First-principles data

When Mo2V3Nb2 [R-3m] is calculated with DFT-r2SCAN, the states at the Fermi level is 0.92 per eV per atom.

We ran DFT-r2SCAN on PbTl3Fr2 [C2/c] and found that its states at the Fermi level is 0.39 per eV per atom.

We ran DFT-r2SCAN on CuPdRu2Sc4 [R-3m] and found that its states at the Fermi level is 0.44 per eV per atom.

We ran DFT-r2SCAN on SnAlNb4C2 [P-6m2] and found that its states at the Fermi level is 0.45 per eV per atom.

We ran DFT-r2SCAN on Cu3Ni7 [C2/m] and found that its states at the Fermi level is 0.78 per eV per atom.

When AgSbTe [C2/m] is calculated with r²SCAN+rVV10, the states at the Fermi level is 0.21 per eV per atom.

When Au4PdSr2Ge3 [P-4m2] is calculated with DFT-r2SCAN, the states at the Fermi level is 0.43 per eV per atom.

When CuHf3 [P4/mmm] is calculated with DFT-r2SCAN, the states at the Fermi level is 0.69 per eV per atom.